First-principles data

Formula; Case; Theory; Remark; Lower bound on log10(r_uptake on Cu(111) / r_uptake on SiOCH) at 150 °C; Lower bound on log10(r_uptake on Cu(111) / r_uptake on SiOCH) at 250 °C; Lower bound on log10(r_uptake on Cu(111) / r_uptake on SiOCH) at 350 °C; Upper end of the range of log10(rate on Cu(111) / rate on SiOCH) for uptake at 150 °C; Upper end of the range of log10(rate on Cu(111) / rate on SiOCH) for uptake at 250 °C; Upper end of the range of log10(rate on Cu(111) / rate on SiOCH) for uptake at 350 °C
pristine Cu(111) against a methylated amorphous SiO2 model of SiOCH bearing 2.8 Si-CH3 and 1.4 OH groups per nm²; initial uptake of (cyclopentadienyl)trimethoxohafnium with no inhibitor, precursor at 10 Pa; transition-state theory on optB88-vdW//r2SCAN+rVV10 (no better than guessing on published processes); "r2SCAN+rVV10 missed its lab check on sticking probabilities; first steps on ideal surfaces, not a film's selectivity; one patch of a glass that a learned potential made; the limits are for a further step that takes 1 s or no time; the slab may have a lower form; this approach missed its lab check on selectivity"; -6.0; -8.6; -9.9; -4.4; -5.0; -4.9